DFT results

Q: What does r2SCAN+U give for monoclinic K$_2$Mn$_3$F$_8$ (C2/m, monoclinic)?
A: The closest Mn–F contact distance is 2.09 Å and the closest K–F contact distance is 2.59 Å.

Task: estimate the r2SCAN+U+rVV10 result for orthorhombic Rb$_2$FeSnBr$_6$ (Immm, orthorhombic).
Answer: closest Fe–Br contact distance 2.60 Å, closest Sn–Br contact distance 2.88 Å and closest Rb–Br contact distance 3.87 Å

Task: estimate the r2SCAN result for hexagonal ZrZn$_5$ (P6/mmm, hexagonal).
Answer: Zn–Zn nearest-neighbor distance 2.51 Å and closest Zr–Zn contact distance 2.96 Å

Task: estimate the r2SCAN result for Ti2Ru3Sb2 (R3m).
Answer: closest Ru–Sb contact distance 2.62 Å and closest Ti–Ru contact distance 2.63 Å

Q: What does r2SCAN give for monoclinic Sc$_4$BiAsTe$_2$ (P2/m, monoclinic)?
A: The closest Sc–As contact distance is 2.72 Å, the closest Sc–Bi contact distance is 2.91 Å and the closest Sc–Te contact distance is 2.92 Å.

Q: What does r2SCAN give for monoclinic Sr$_2$BiAlO$_6$ (P2$_1$/c, monoclinic)?
A: The closest Al–O contact distance is 1.93 Å, the closest Bi–O contact distance is 2.09 Å and the closest Sr–O contact distance is 2.53 Å.

Q: What does r2SCAN give for monoclinic Cu$_5$Au (Cm, monoclinic)?
A: The Cu–Cu nearest-neighbor distance is 2.45 Å and the closest Cu–Au contact distance is 2.62 Å.

Task: estimate the r2SCAN+rVV10 result for trigonal CsSrTmBr$_6$ (P312, trigonal).
Answer: closest Tm–Br contact distance 2.76 Å, closest Sr–Br contact distance 3.03 Å and closest Cs–Br contact distance 3.55 Å

Q: What does r2SCAN give for monoclinic Zr$_3$NiPd$_3$As$_4$ (Pm, monoclinic)?
A: The closest Ni–As contact distance is 2.41 Å, the closest Pd–As contact distance is 2.46 Å and the closest Zr–As contact distance is 2.64 Å.

Task: estimate the r2SCAN result for orthorhombic Cu$_5$ScS$_4$ (Immm, orthorhombic).
Answer: closest Cu–S contact distance 2.28 Å and closest Sc–S contact distance 2.62 Å

Q: What does r2SCAN+rVV10 give for La6SiP2Se3 (C2/m)?
A: The closest La–P contact distance is 2.97 Å, the closest La–Si contact distance is 3.00 Å and the closest La–Se contact distance is 3.10 Å.

Task: estimate the r2SCAN+rVV10 result for Fr2IrCl6 (Fm-3m, no. 225).
Answer: closest Ir–Cl contact distance 2.34 Å and closest Fr–Cl contact distance 3.64 Å